{"formula": "reaction Al(iPr-amd)I* → Al(iPr-amd)* + I* on Al-terminated θ-CuAl2(001)", "case": "iPr-amd: N,N'-diisopropylacetamidinate", "xc": "optB88-vdW//rev-vdW-DF2", "remark": "the same calculation in rev-vdW-DF2 missed its lab check", "activation barrier from the adsorbed reactant [eV]": 0.44}